Calculated properties

Task: estimate the r²SCAN+rVV10 with HSE06 band edges result for a N_i center in orthorhombic antimony(III) selenide (space group #62) (remark: a lower state may be missing; unreliable, as a larger cell changes the relaxation energy greatly).
Answer: relaxation energy (electron capture at charge +3) 0.16 eV and mean phonon energy (electron capture at charge +3) 19 meV

Task: estimate the HSE06//r²SCAN+rVV10 result for rearranged bare β-Si3N4(0001) after 3-for-1 replacement of nitrogen by bromine (2.0 N replaced per nm²) (simulation cell with a 1.50 nm² cross-section parallel to the surface) (remark: a rebuilt layer, which a real surface needn't reach).
Answer: shift of the vacuum level from the unmodified surface (against the potential deep in the slab) 0.28 eV

Task: estimate the RPBE//rev-vdW-DF2 result for the reaction Rh(cyclo[CCH2CH2CHCHCH2CH2CH])(EtCp)* → Rh(EtCp)* + cyclo[CCH2CH2CHCHCH2CH2CH]* on Rh(100) (remark: an adsorbate's ring lies on the surface, and has nearly left its metal; a much lower path may exist; DFT didn't follow the whole path; the saddle is mainly another motion than the bond's breaking).
Answer: activation barrier from the adsorbed reactant 1.90 eV

Q: What does r²SCAN on r²SCAN+rVV10 geometries give for a surface Si atom (bonded to 3 C, and to Cl of the adsorbate; 0.2 Å below the adsorbate-free surface's top heavy atom; one of 2 alike) beside reacted SiCl4 (split into Cl3Si (on C and Si) and Cl (on Si)) on bare 4H-SiC(11-20) (surface coverage 0.93 nm⁻²) (remark: other products may be lower)?
A: The Bader charge of Si (ground state) is 2.74 e, the Bader charge of Si (with the core hole, counting its charge) is 1.95 e and the range of the initial-state Si 2p3/2 shifts over the like atoms (highest less lowest) is 0.22 eV.